Calculations on orthorhombic K₂CuBi (Cmcm, orthorhombic) with r2SCAN yield a crystallographic density Dx of 4.27 g/cm³, an energy above the lowest-energy combination of other phases of 71 meV/atom and an E_coh per atom of 2.28 eV atom⁻¹. Calculations on monoclinic PbTiO₃ (P2/c, monoclinic) with r²SCANh yield a calculated lowest direct bandgap of 3.94 eV, a crystallographic density Dx of 5.94 g/cm³ and an energy above the lowest-energy combination of other phases of 50 meV/atom. Experimentally, PbTiO3 (P4mm) has a density of 7.9 g/cm³ (single crystal). Calculations on tetragonal Y₇Mg₂H₁₀ (I4/mmm, tetragonal) with r2SCAN yield a shear modulus of 37 GPa and a Young's modulus (Y) of 93 GPa. With r2SCAN, we obtain for ScFeC (P42/mmc) an E_f of -0.25 eV atom⁻¹.